DFT-PBEsol gives rhombohedral W3Mo3Al2 [R32, No. 155] a lowest optical phonon at the zone centre (negative if imaginary) of 133.4 cm⁻¹.